First-principles data

ordered In₀.₅Ga₀.₅Se, ultrathin sheet by PBE+D3(BJ) (remark: doubtful: it includes the strain energy of another functional's geometry) => energy of mixing from InSe and GaSe as such sheets 8.831 meV/atom